Computed values

With DFT-LDA, we obtain for monoclinic (P21/c) ZrO2 with Sc on 6.25% of the cation sites and H on 3.12% of the anion sites (stress-free, one quasi-random Zr30Sc2O62H2 cell) (remark: not checked against measurements) an orientationally averaged ε$_{∞}$ of 5.28.